First-principles data

Crystal	Space group	Case	Theory	Remark	Result
copper	#225	I atom adsorption on the (111) surface, surface: vicinal (332) (unreconstructed), step: B (close-packed, triangular microfacet), terrace width: 11.7 Å, coverage: 1 I/7.6 Å of step, site: mid-terrace fcc hollow, coordination: 3 Cu_terrace	r2SCAN+rVV10 on rescaled PBEsol geometries	not checked against measurements	energy relative to the most stable terrace site 0.01 eV
alpha-quartz germanium dioxide	#152	germanium-site boron (BGe), M$_{tot}$ = 1 μ_B at q = 0, M$_{tot}$ = 0 μ_B at q = -1	DFT (r2SCAN)	one vibration describes it poorly; such values missed their lab check	electron–phonon coupling strength (Huang–Rhys factor) in charge state 0, from the geometry of charge state -1 19; effective phonon energy ħΩ in charge state 0, along the 0/-1 configuration coordinate 21 meV; electron–phonon coupling strength (Huang–Rhys factor) in charge state -1, from the geometry of charge state 0 38; effective phonon energy ħΩ in charge state -1, along the 0/-1 configuration coordinate 53 meV; photoluminescence linewidth at 0 K for recombination of a conduction-band electron with the defect in charge state 0 0.45 eV
clean β-Ga$_{2}$O$_{3}$(010) surface	-	Si atom (in Cl4Si2; bonded to 2 Cl and Si, and to O of the surface; Si-Cl 2.04 Å, Si-Si 2.36 Å, Si-surface O 1.60 Å) of reacted Si2Cl6 (split into Cl4Si2 (on O) and 2 × Cl (on Ga)), θ = 0.73 nm⁻²	PBEsol ΔSCF on r2SCAN+rVV10 geometries	not checked against measurements; the surface is metastable, as it has a lower form; other products may be lower	ΔE$_{B}$(Si 2p3/2) relative to Si coordinated by 3 Cl and one Si in Si$_{2}$Cl$_{6}$ gas -1.67 eV
low quartz (silica)	-	complex formed by silicon-site tin and hydrogen in an interstitial position ($\mathrm{Sn_{Si}}$–$\mathrm{H_{i}}$), M$_{tot}$ = 1 μ_B at q = 0, M$_{tot}$ = 0 μ_B at q = -1	DD-r2SCAN	it has rearranged away from the named sites; such values missed their lab check	energy released on relaxing charge state 0 from the equilibrium geometry of charge state -1 to its own 1.56 eV; electron–phonon coupling strength (Huang–Rhys factor) in charge state 0, from the geometry of charge state -1 44; effective phonon energy ħΩ in charge state 0, along the 0/-1 configuration coordinate 30 meV; energy released on relaxing charge state -1 from the equilibrium geometry of charge state 0 to its own 1.96 eV; electron–phonon coupling strength (Huang–Rhys factor) in charge state -1, from the geometry of charge state 0 56; effective phonon energy ħΩ in charge state -1, along the 0/-1 configuration coordinate 30 meV
A-type lanthanum oxide	-	complex formed by lanthanum-site germanium and the oxygen vacancy (GeLa–VO), charge -1, on the O site with 4 La at 2.37 to 2.45 Å, atom: Ge with 2 O at 1.98 to 2.08 Å, part of the defect	HSE06 ΔSCF on r2SCAN geometries	such values missed their lab check	Ge 2p binding energy minus that of germanium substituting for lanthanum in charge state +1 -2.58 eV
amorphous Ru$_{70}$Ta$_{30}$ with one Ru atom replaced by Ta	-	unweighted average over sites	DFT (r2SCAN)	not checked against measurements; a learned potential made the glass; only 1 site gave a value; sites were chosen for an easy hop of the host's atom	attractive interaction energy with a neighbouring Ru vacancy (negative if repulsive) 0.16 eV; migration energy for exchange with a neighbouring Ru vacancy 0.46 eV
wurtzite gallium nitride	#186	complex formed by gallium-site zinc and the gallium vacancy (ZnGa–VGa), charge -1, spin 3/2, about C1 symmetry, nucleus: N with 3 Ga at 1.93 Å, 3.54 Å from the atom with the most spin	hybrid DFT (HSE06)	-	isotropic ¹⁴N hfcc 12.1 MHz; ¹⁴N anisotropic hyperfine constant b (A∥ = a + 2b) 12.3 MHz; ¹⁴N NQCC 3.92 MHz; EFG asymmetry (V$_{xx}$ − V$_{yy}$)/V$_{zz}$ 0.03; Voronoi spin population of the atom 0.809 electrons; integrated s spin density inside the atomic PAW sphere 0.023 electrons
OOH adsorbate on Ru(0001) with a preadsorbed chd density of 1.9 nm⁻²	-	1.59 nm² cell, chd: 1,3-cyclohexadiene	rev-vdW-DF2	this method missed its lab check on clean surfaces; an adsorbed state may be short-lived	reaction energy of formation from gaseous H$_{2}$O and gaseous H$_{2}$ 2.81 eV
fluorite calcium fluoride	-	complex formed by hydrogen in an interstitial position and hydrogen in an interstitial position ($\mathrm{H_{i}}$–$\mathrm{H_{i}}$), charge 0, D3d symmetry, local vibrational mode: the highest of 3, mainly a stretch of H-H	HSE06 at r2SCAN's lattice	-	mode frequency (harmonic) 4578 cm^-1
wurtzite aluminum nitride	-	complex formed by aluminum-site boron and a nitrogen interstitial ($\mathrm{B_{Al}}$–$\mathrm{N_{i}}$), charge +1, spin 1, about Cs symmetry, nucleus: Al with 4 N at 1.87 to 1.90 Å, 4.2 Å from the atom with the most spin, mean of 2 alike	r2SCAN on HSE06 geometries	the ground state is unsure; the isotropic part lacks core polarization	isotropic ²⁷Al HFCC 8.00 MHz; ²⁷Al dipolar hyperfine coupling b (A$_{∥}$ = a$_{iso}$ + 2b) 0.97 MHz
diamond-cubic germanium	-	complex formed by a substitutional bismuth dopant and a substitutional phosphorus dopant (BiGe–PGe), at the measured lattice, charge +1, spin 1/2, about Cs symmetry, nucleus: Ge with 4 Ge at 2.43 to 2.44 Å, 3.76 Å from the atom with the most spin, mean of 2 alike	DD-PBE0 on HSE06 geometries	this charge is never the stable one	Voronoi spin population of the atom 0.012 electrons
zinc blende gallium arsenide	-	complex formed by gallium-site zinc and the arsenic vacancy (ZnGa–VAs), charge +1, spin 1/2, about Cs symmetry, nucleus: Ga with 4 As at 2.45 to 2.47 Å, 4.03 Å from the atom with the most spin, mean of 2 alike	hybrid DFT (HSE06)	this charge is never the stable one	Voronoi spin population of the atom 0.017 electrons; integrated s spin density inside the atomic PAW sphere 0.004 electrons; p-projected spin magnetization within the atom's PAW sphere 0.009 electrons; d-orbital spin population in the atom's PAW sphere 0.002 electrons
amorphous In-Ga-Zn-O (In:Ga:Zn = 1:3:6)	-	Zn atom (bonded to 4 O; 2.77 Å from the defect) at an O vacancy holding two H (charge 0; as two H on metals; the missing O was bonded to 4 Zn; nearest metals Zn at 1.8 Å, Zn at 2.1 Å, Zn at 2.4 Å, Zn at 2.8 Å and Ga at 3.4 Å)	DFT (r2SCAN)	such values missed their lab check; a learned potential made the glass	C_Q(⁶⁷Zn) 38.6 MHz; electric-field-gradient (EFG) asymmetry η 0.23
Rh(111) + 1.3 F/nm² (adsorbed on the bare surface)	-	removal of one surface atom as Rh(g), surface unit cell of 0.75 nm²	r2SCAN+rVV10	not checked against measurements; an upper bound; its electronic state is in doubt; r2SCAN+rVV10's magnetism here may be an artefact	removal energy at the easiest site found, with any ligands taken from the surface 6.84 eV
monoclinic hafnium oxide	#14	complex formed by hafnium-site scandium and hafnium-site titanium (ScHf–TiHf), charge 0, spin 1/2, about C1 symmetry, nucleus: Sc with 7 O at 2.12 to 2.32 Å, part of the defect, 2.19 Å from the atom with the most spin	r2SCAN on HSE06 geometries	not checked against measurements; a lower, rearranged state exists	e²qQ/h of ⁴⁵Sc 14.6 MHz
Pd(111) clean surface	-	reaction CoCp(CO)2 → Co(C5H5)(CO)* + CO* (dissociative adsorption), surface cell area 1.05 nm²	rev-vdW-DF2//r2SCAN+rVV10	not checked against measurements; its electronic state is in doubt	pre-reaction adsorption energy, negative when bound -2.46 eV; E$_{rxn}$ (product vs. separated reactants) -2.99 eV
extra W atom in organosilicate glass (SiCOH), CH$_{2}$ bridge fraction 25%	-	charge state 0, averaged over the lowest-energy site in each cell	DFT (r2SCAN)	this method missed its lab check; the glass is a bond-switching model	shortest W–X distance (X = any atom) 1.68 angstrom
SiH$_{4}$ on the Si-terminated (10-12) surface of NbSi$_{2}$ precovered with 16.3 F/nm²	-	1.53 nm² surface supercell	r2SCAN+rVV10//rev-vdW-DF2	the same calculation in rev-vdW-DF2 missed its lab check on clean surfaces; the surface itself rearranges; it may split as it lands; an adsorbed state may be short-lived; the layer has a lower arrangement that the search missed; may include a further rebuilding of the surface; it binds differently on the clean surface	change in adsorption energy relative to the clean surface (positive = weaker binding) 0.67 eV
interstitial H near the interface of monoclinic ZrO2(001) on amorphous SiO2	-	0.1 Å into the amorphous SiO2 from interface 1, bonded to 1 O at charge +1, bonded to 1 Si + 1 Zr at charge -1, Fermi level at the VBM of monoclinic ZrO2, against H2 molecules	hybrid DFT (HSE06)	one site in one model; the H stays a proton, with its electrons on the stack's own atoms; a charge may be bound only by the small cell; not checked against measurements	formation energy of the defect with charge q = 0 1.55 eV
F interstitial in 3:2:1 (In:Ga:Zn) amorphous In-Ga-Zn oxide	-	site where it relaxes to a fluoride ion in charge state -1, F coordinated to two In atoms at 2.16 and 2.26 Å, E$_{F}$ at the CBM, relative to ½F$_{2}$	HSE06 (relaxed in HSE06)	a learned potential made the glass; not checked against measurements; one site in one model	formation energy at charge -1 -3.19 eV
gas-phase ion-pair formation e⁻ + Fe(C2Me2)(CO)4 → Fe(CO)4⁻ + MeC≡CMe⁺ + e⁻	-	C2Me2: 2-butyne	r2SCAN-D4//ωB97X-D3(BJ)	not checked against measurements; the double hybrid and the other functionals disagree	0 K thermochemical threshold energy 7.67 eV
4H-silicon carbide	-	complex formed by silicon-site gallium and silicon-site titanium (GaSi–TiSi), 4H polytype, charge -1, on the Si site with 4 C at 1.89 to 1.90 Å and the Si site with 4 C at 1.88 to 1.89 Å, atom: C with 2 Si at 1.83 Å, 1 Ti at 1.97 Å and 1 Ga at 2.01 Å, 2.0 Å from the defect	r2SCAN ΔSCF	such values missed their lab check	C 1s binding energy shift with respect to the corresponding site in the pristine bulk -1.26 eV; C 1s binding energy minus its site-averaged value in the defect-free lattice -1.23 eV; initial-state term of ΔE$_{B}$(C 1s) (defective minus perfect crystal, same site) -1.01 eV; final-state contribution to the C 1s core-level shift relative to the same site in the perfect crystal -0.25 eV
tungsten mononitride	#221	sodium diffusing interstitially	RPBE on r2SCAN geometries	not checked against measurements	migration energy for three-dimensional diffusion 6.49 eV; solution energy at the highest saddle point, relative to bulk Na 7.72 eV
cobalt	#225	under (111)[1-10] shear, all other stress components relaxed	DFT (PBEsol)	-	minimum eigenvalue of the acoustic tensor at 12.2% shear strain 21.8 GPa
c-silicon	-	complex formed by a substitutional tellurium dopant and a single vacancy (TeSi–VSi), charge-state-specific ground-state geometry	DD-r2SCAN	-	V$_{rel}$ (q = -1, E$_{F}$ = VBM) -7.3 Å³; relaxation volume for q = -1, E$_{F}$ at the CBM -4.5 Å³; biaxial strain coefficient of the defect formation energy ((001) plane, tensile positive), lowest value over all orientations, charge state -1, Fermi energy at the valence-band edge 29 meV/%; biaxial strain coefficient of the defect formation energy ((001) plane, tensile positive), highest value over all orientations, charge state -1, Fermi energy at the valence-band edge 112 meV/%; rate of change of the formation energy with uniaxial-stress tensile strain along [110], q = -1, Fermi energy at the valence band edge, lowest value over orientations 0 meV/%; maximum strain derivative of the defect formation energy over orientations, uniaxial tension along [110], charge state -1, Fermi level at the VBM 91 meV/%
clean Si(001)-2×1 with −1.5% in-plane biaxial strain	-	neutral Bi atom on Si's site, surface cell area 2.29 nm²	r2SCAN+rVV10	this method missed its lab check; may include the trapping of the dopant's carrier; the reference's carrier lies at the surface, so it depends on that one's depth	segregation energy from the ninth to the sixth atomic layer, negative if favourable -0.14 eV
amorphous In-Ga-Zn-O (In:Ga:Zn = 2:3:1)	-	Ga atom (bonded to 5 O; 2.96 Å from the defect) at interstitial H (charge +1; as a hydroxyl; nearest metals Ga at 2.3 Å, Zn at 2.5 Å, In at 2.6 Å, Ga at 3.0 Å and In at 3.2 Å)	HSE06 on r2SCAN geometries	such values missed their lab check; a learned potential made the glass	⁷¹Ga quadrupole coupling constant (C_Q) 32.5 MHz
gas-phase dissociative ionization e⁻ + NbPhF4 → NbPhF3⁺ + F + 2 e⁻	-	-	B2GP-PLYP-D3(BJ)//ωB97X-D3(BJ)	not checked against measurements	0 K thermochemical threshold energy 12.38 eV
HZO	#7	complex formed by hafnium-site gallium and hydrogen in an interstitial position ($\mathrm{Ga_{Hf}}$–$\mathrm{H_{i}}$), polar orthorhombic phase, Hf and Zr in alternate (001) planes, charge -1, spin 1/2, about C1 symmetry, nucleus: Hf with 7 O at 2.05 to 2.25 Å, 3.39 Å from the atom with the most spin	hybrid DFT (HSE06)	this charge is never the stable one; the isotropic part lacks core polarization	smallest-magnitude principal value of the ¹⁷⁷Hf hyperfine tensor 2.32 MHz; ¹⁷⁷Hf principal hyperfine coupling constant (middle by magnitude) 2.60 MHz; largest-magnitude principal value of the ¹⁷⁷Hf hyperfine tensor 3.69 MHz
amorphous GaZnO_x (Ga/Zn = 1/2)	-	O atom (bonded to 1 Ga and 3 Zn; 3.82 Å from the defect) at an O vacancy (charge +2; the missing O was bonded to 1 Ga and 3 Zn; nearest metals Zn at 2.1 Å, Zn at 2.3 Å, Zn at 2.5 Å, Ga at 3.1 Å and Zn at 3.3 Å)	DFT (r2SCAN)	such values missed their lab check; a learned potential made the glass; includes a lasting rearrangement of the glass	¹⁷O C_Q 1.47 MHz; electric-field-gradient (EFG) asymmetry η 0.46
hydroxylated α-Al$_{2}$O$_{3}$(0001) (15.3 bridging OH/nm²)	-	band of the O-H stretch of hydrogen-bonded OH bonded to two Al and Ru (the higher in wavenumber of 2 such; one mode per cell) at the reacting site after the step O-H* + Ru(EtCp)2 → O-Ru(EtCp)* + EtCpH, 1.4 nm² supercell	r2SCAN+rVV10	such values missed their lab check in r2SCAN+rVV10; the product may have lower forms	harmonic normal-mode frequency 3634 cm^-1; ν̃_harm with H replaced by ²H 2646 cm^-1
amorphous GaZnO_x (Ga/Zn = 5/1)	-	Ga atom (bonded to 4 O; 3.61 Å from the defect) at an O vacancy (charge +2; the missing O was bonded to 4 Ga; nearest metals Ga at 2.0 Å, Ga at 2.1 Å, Ga at 2.3 Å, Ga at 2.4 Å and Ga at 3.6 Å)	DFT (r2SCAN)	such values missed their lab check; a learned potential made the glass; the sign means little, as η is near 1	⁷¹Ga quadrupole coupling constant (C_Q) 18.8 MHz; electric-field-gradient (EFG) asymmetry η 1